When CoCuFeGeSn (Pmma, orthorhombic) is calculated with PET-OMat-S (machine-learned potential), the bulk modulus B$_0$ is 117 GPa.
We ran PBEsol on IrPd$_2$Te$_6$ (P$\bar{3}$1m, trigonal) and found that its bulk modulus B$_0$ is 68 GPa.
When Al$_5$AsN$_2$Sb$_2$ (Imm2, orthorhombic) is calculated with SevenNet-0 (machine-learned potential), the bulk modulus B$_0$ is 73 GPa.
We ran PET-OMat-S (machine-learned potential) on NbW2Mo8 (C2/m) and found that its bulk modulus B$_0$ is 250 GPa.
When AcBi$_2$Li$_2$Rb (C2/m, monoclinic) is calculated with HSE06, the bulk modulus B$_0$ is 23 GPa.
We ran PBEsol on NbMo2N3 (P6322) and found that its bulk modulus B$_0$ is 364 GPa.
We ran PBEsol on Sc5Fe (C2/m) and found that its bulk modulus B$_0$ is 65 GPa.
We ran PET-OMat-S (machine-learned potential) on Ni$_4$Sc$_3$Y (R$\bar{3}$m, rhombohedral) and found that its bulk modulus B$_0$ is 90 GPa.
We ran PET-OMAD-S (machine-learned potential) on Ag$_2$CdSe$_2$SiTe$_2$ (C2, monoclinic) and found that its bulk modulus B$_0$ is 47 GPa.
When Ca$_2$Pd$_9$Sb$_4$ (P$\bar{3}$m1, trigonal) is calculated with PBEsol, the bulk modulus B$_0$ is 106 GPa.
When BeSiTe$_4$Tl$_2$ (I$\bar{4}$2m, tetragonal) is calculated with PET-OMat-S (machine-learned potential), the bulk modulus B$_0$ is 23 GPa.
We ran MACE-MPA-0 (machine-learned potential) on AlAuHf (P$\bar{6}$2m, hexagonal) and found that its bulk modulus B$_0$ is 152 GPa.
We ran PET-OMat-S (machine-learned potential) on AuCa$_3$Pd$_2$ (Cmmm, orthorhombic) and found that its bulk modulus B$_0$ is 52 GPa.
When Co4InO8 (F-43m) is calculated with PET-OMat-S (machine-learned potential), the bulk modulus B$_0$ is 146 GPa.
We ran r2SCAN on InAlSe3 (Cc) and found that its bulk modulus B$_0$ is 30 GPa.
When CuLa$_2$Pd$_2$ (Immm, orthorhombic) is calculated with PET-OMat-S (machine-learned potential), the bulk modulus B$_0$ is 73 GPa.